Computed values

With LDA, we obtain for substitutional ruthenium in columbium (Nb) (1 in 32) (remark: doubtful: it includes the strain energy of another functional's geometry) a substitution energy of -0.88 eV. Calculations on a germanium-on-gallium substitution in LaIr₂Ga₂ (I4/mmm) (1 in 10) with r2SCAN yield a substitution energy of -0.26 eV.